When NbTeF2 (C2/m) is calculated with r²SCAN+rVV10, the mean atomic volume is 21.4 Å³ per atom. When VTlH (I4/mmm) is calculated with DFT-r2SCAN, the mean atomic volume is 15.6 Å³ per atom.